Within rVV10, Cd3Se2Te [Imm2] is found to have a calculated minimum direct band gap of 0.189 eV. Within SCAN+rVV10, HfZrCoNi [Amm2] (remark: doubtful: it includes the strain energy of another functional's geometry) is found to have a formation energy of -0.44 eV/atom.